Calculated properties

With r2SCAN+rVV10, we obtain for Mg2PCl in Pna21 an E_form of -1.15 eV atom⁻¹.

With r2SCAN+U, we obtain for Cu2NiO3 in C2/m, No. 12 an E_form of -0.91 eV atom⁻¹.

Calculations on ZrIrB in Pnma with r2SCAN yield an E_form of -0.83 eV atom⁻¹.

With r2SCAN, we obtain for CeHgF6 in P21/m (no spin) an E_form of -3.10 eV atom⁻¹.

Calculations on BaGa2SnSe6 in P1, No. 1 with HSEsol yield an E_form of -0.98 eV atom⁻¹.

With r2SCANh, we obtain for ordered Mg0.5Cd0.5Se in Pmc2_1, No. 26 an E_form of -1.16 eV atom⁻¹.

Calculations on LiDySb2 in P4/nmm, No. 129 with r2SCAN yield an E_form of -0.92 eV atom⁻¹.

Calculations on La5C2I9 in Iba2, No. 45 with r2SCAN+rVV10 yield an E_form of -1.52 eV atom⁻¹.

With r2SCAN, we obtain for Co4Be2AlB in I4/mmm, No. 139 an E_form of -0.17 eV atom⁻¹.

With r2SCAN, we obtain for Na4CuCoS4 in I222, No. 23 an E_form of -0.94 eV atom⁻¹.

Calculations on MnCoSn in P6_3/mmc, No. 194 with r2SCAN yield an E_form of 0.00 eV atom⁻¹.

Calculations on BaMnFe3O7 in Cc with r2SCAN+U yield an E_form of -2.04 eV atom⁻¹.

Calculations on hexagonal tungsten silicide in P6_222, No. 180 with r2SCAN yield an E_form of -0.24 eV atom⁻¹. In experiments on WSi2 (MoSi2-type, C11b, I4/mmm), the formation enthalpy is -0.318 eV/atom (298 K).

Calculations on La2ZrAl3 in P63/mmc with r2SCAN yield an E_form of -0.42 eV atom⁻¹.

With r2SCAN, we obtain for Zr2IBr2Cl3 in Amm2 an E_form of -1.75 eV atom⁻¹.

Calculations on Sr2BiI in R-3m, No. 166 with r2SCAN yield an E_form of -1.48 eV atom⁻¹.

With r2SCAN, we obtain for Co3P in Cmcm an E_form of -0.02 eV atom⁻¹.

With HSE06, we obtain for LiLuO2 in P21/m an E_form of -2.93 eV atom⁻¹.

With r2SCAN, we obtain for Ra2PdTeO6 in Fm-3m, No. 225 an E_form of -1.83 eV atom⁻¹.

Calculations on phosphorus(III) fluoride (PF3) in P6_3mc, No. 186 with r2SCAN+D4 yield an E_form of -2.49 eV atom⁻¹.

Calculations on TlAgHgTe2 in I-4m2, No. 119 with r2SCAN+rVV10 yield an E_form of -0.16 eV atom⁻¹.

With r2SCAN, we obtain for Ir3Hg2Zn in P4/mmm, No. 123 an E_form of 0.37 eV atom⁻¹.

Calculations on Cs2ZrI6 in Fm-3m with r2SCAN yield an E_form of -1.48 eV atom⁻¹.

Calculations on KNi3Be2Sb2 in R-3m with r2SCAN+rVV10 yield an E_form of -0.37 eV atom⁻¹.